First-principles data

Crystal	Symmetry	Case	Functional	Remark	Smallest-magnitude principal value of the ²⁷Al hyperfine tensor [MHz]	Principal ²⁷Al hyperfine coupling of second-largest magnitude [MHz]	Largest-magnitude principal value of the ²⁷Al hyperfine tensor [MHz]
2H-aluminum nitride	-	O_N–C_N center, charge +1, spin 1/2, about C1 symmetry, nucleus: Al with 2 N at 1.86 to 1.87 Å, 1 C at 1.91 Å and 1 O at 1.96 Å, 1.91 Å from the atom with the most spin	HSE06	the isotropic part lacks core polarization	-31.6	-33.4	-34.0
θ-Al2O3	C2/m	N on O's site next to a vacancy of Al, charge +3, spin 1/2, on the Al site with 4 O at a mean 1.77 Å and the O site with 3 Al at a mean 1.83 Å, about Cs symmetry, nucleus: Al with 4 O at 1.74 to 1.89 Å, 2.86 Å from the atom with the most spin, mean of 2 alike	HSE06	the isotropic part lacks core polarization	-0.43	-2.95	-3.03